C (space group #227), sulfur on a lattice site (SC); HSE06 hybrid DFT; most positive thermodynamically stable charge state: 2 e; lowest value of q among the stable charge states: -1 e
Mg/Ti co-substituted wurtzite Al0.67Sc0.33N with cation-site fractions of 8.33% Mg and 8.33% Ti, 0 GPa, Al24Sc16Ti4Mg4N48 quasirandom supercell, single configuration, one polar domain; HSE06 hybrid DFT (remark: the same calculation in r2SCAN+rVV10 missed its lab check; functionals disagree widely); effective piezoelectric coefficient d33,f of a clamped film along c: 21.79 pm/V